PET-MAD-S 1.6 (machine-learned potential) run on SnGe2N4 (space group #160), +1.6% (0001) biaxial strain finished: energy relative to the unstrained cell = 8.352 meV/atom, mean in-plane stress, positive in tension = 7.394 GPa
PBEsol run on Zr4CN3 (space group #221), -3% (001) biaxial strain (remark: doubtful) finished: energy relative to the unstrained cell = 48.91 meV/atom
PET-OMat-S (machine-learned potential) run on In3Ga3Al2As8 (space group #156), -2.4% (0001) biaxial strain finished: energy relative to the unstrained cell = 11.94 meV/atom, mean in-plane stress, positive in tension = -3.188 GPa
PET-MAD-S 1.6 (machine-learned potential) run on B20 cobalt monosilicide, +1.5% (111) biaxial strain finished: energy relative to the unstrained cell = 6.146 meV/atom, mean in-plane stress, positive in tension = 6.062 GPa
PET-MAD-S 1.6+D3(BJ) (machine-learned potential) run on In8TeSSe6 (space group #8), +0.8% (100) biaxial strain finished: energy relative to the unstrained cell = 1.015 meV/atom, mean in-plane stress, positive in tension = 0.653 GPa
PBEsol run on MgZn3S4 (space group #156), +3% (0001) biaxial strain finished: energy relative to the unstrained cell = 14.11 meV/atom, mean in-plane stress, positive in tension = 3.741 GPa
PET-OMat-S+D3(BJ) (machine-learned potential) run on 2H-tungsten diselenide, +2% (0001) biaxial strain finished: energy relative to the unstrained cell = 10.73 meV/atom, mean in-plane stress, positive in tension = 4.183 GPa
RPBE run on zinc-blende GaAs (space group F-43m), +3% uniaxial strain along [110] finished: energy relative to the unstrained cell = 7.835 meV/atom, uniaxial stress, positive in tension = 2.654 GPa